Computed values

r²SCAN+rVV10 predicts that a surface Ge atom (bonded to 3 Ge, and to O of the adsorbate; 0.6 Å below the adsorbate-free surface's top heavy atom; one of 2 alike) beside intact adsorbed O2 on bare Ge(100), with buckled dimers (p(2×2)) (coverage 0.78 per nm²) (remark: at best metastable, as a reacted form is lower) has a shortest Ge–Ge bond of 2.42 angstrom, a longest Ge–Ge bond length of 2.46 angstrom and a Ge(surface)-O(adsorbate) bond distance of 1.87 angstrom.